{"compound": "Ba5V5O14 (barium vanadium oxide)", "space_group": "P-3m1", "system": "point defect Rh(V) (site 1 of 3), 1 of 5 replaced", "method": "HSE", "total spin moment per cell [Bohr magnetons]": 5, "highest spin magnetic moment among all atomic sites [Bohr magnetons]": 1.815}
{"compound": "Ca2MnI6", "system": "neutral Mn vacancy in a sheet, 36-atom cell", "method": "HLE16", "remark": "doubtful: the moment doesn't fit the electron count, so bands are partly filled on this k-mesh", "total spin moment per cell [Bohr magnetons]": 16.64, "highest spin magnetic moment among all atomic sites [Bohr magnetons]": 4.599}
{"compound": "Cu2CdSiS4", "space_group": "Pmn21", "system": "Ta substituting for Cd, 1 in 4", "method": "GGA-PBEsol", "total spin moment per cell [Bohr magnetons]": 1, "highest spin magnetic moment among all atomic sites [Bohr magnetons]": 0.445}
{"compound": "InAlPSb", "space_group": "Pmm2", "system": "point defect V(In)× (site 1 of 3), periodic cell with 24 atoms", "method": "r²SCAN", "remark": "doubtful", "total spin moment per cell [Bohr magnetons]": 0.111, "highest spin magnetic moment among all atomic sites [Bohr magnetons]": 0.021}
{"compound": "Ga3Al3N5P", "space_group": "Pm", "system": "neutral Ga vacancy (site 2 of 3), 24-atom cell", "method": "TM", "total spin moment per cell [Bohr magnetons]": 1, "highest spin magnetic moment among all atomic sites [Bohr magnetons]": 0.413}
{"compound": "Mo3VTe8 (molybdenum vanadium telluride)", "space_group": "Pmm2", "system": "point defect Sb(Te) (site 2 of 4), 1 of 16 replaced", "method": "HSE03", "remark": "doubtful", "total spin moment per cell [Bohr magnetons]": 1.768, "highest spin magnetic moment among all atomic sites [Bohr magnetons]": 1.750}
{"compound": "intermetallic Mg2Pt9Ni", "space_group": "P4/mmm", "system": "point defect Pt(Mg)×, periodic cell with 48 atoms", "method": "GGA-PBEsol", "remark": "doubtful", "total spin moment per cell [Bohr magnetons]": 0.185}
{"compound": "YCuF6 (yttrium copper fluoride)", "space_group": "R-3", "system": "point defect O(i)×, periodic cell with 32 atoms", "method": "GGA-PBEsol", "total spin moment per cell [Bohr magnetons]": 8, "highest spin magnetic moment among all atomic sites [Bohr magnetons]": 1.156}
{"compound": "zirconium(IV) sulfide (ZrS2)", "space_group": "C2/m", "system": "point defect V(S)× (site 2 of 3), periodic cell with 36 atoms", "method": "GGA-PBEsol", "remark": "doubtful: it relaxed to a cell whose proportions differ from the given one's by over 8%", "total spin moment per cell [Bohr magnetons]": 0.515, "highest spin magnetic moment among all atomic sites [Bohr magnetons]": 0.062}
{"compound": "CsAlC2O6", "space_group": "R-3", "system": "neutral Al interstitial, 40-atom cell", "method": "r²SCAN", "total spin moment per cell [Bohr magnetons]": 1, "highest spin magnetic moment among all atomic sites [Bohr magnetons]": 0.391}
{"compound": "silicon diphosphate (SiP2O7)", "space_group": "P21/c", "system": "point defect In(Si), 1 of 4 replaced", "method": "BLYP", "total spin moment per cell [Bohr magnetons]": 0.998, "highest spin magnetic moment among all atomic sites [Bohr magnetons]": 0.115}
{"compound": "SrV4O10 (strontium vanadium oxide)", "space_group": "P-1", "system": "point defect Ru(V) (site 3 of 4), 1 of 8 replaced", "method": "r²SCAN", "total spin moment per cell [Bohr magnetons]": 5, "highest spin magnetic moment among all atomic sites [Bohr magnetons]": 0.994}
{"compound": "HfSnO4", "space_group": "I-4m2", "system": "In substituting for Hf, 1 in 5", "method": "LAK", "total spin moment per cell [Bohr magnetons]": 1, "highest spin magnetic moment among all atomic sites [Bohr magnetons]": 0.176}
{"compound": "LMP (LiMnPO4)", "space_group": "Cmcm", "system": "point defect Al(Mn), 1 of 4 replaced", "method": "BEEF-vdW", "remark": "not the ground state", "total spin moment per cell [Bohr magnetons]": 14, "highest spin magnetic moment among all atomic sites [Bohr magnetons]": 4.294}
{"compound": "YAlGeO5", "space_group": "Pbam", "system": "point defect Zn(Al), 1 of 4 replaced", "method": "r2SCAN+D3(BJ)", "total spin moment per cell [Bohr magnetons]": 1, "highest spin magnetic moment among all atomic sites [Bohr magnetons]": 0.302}
{"compound": "In5AlAs2Sb4", "space_group": "Pm", "system": "point defect Hf(In) (site 1 of 5), 1 of 10 replaced", "method": "SCAN+rVV10", "remark": "doubtful: the moment doesn't fit the electron count, so bands are partly filled on this k-mesh", "total spin moment per cell [Bohr magnetons]": 0.754, "highest spin magnetic moment among all atomic sites [Bohr magnetons]": 0.324}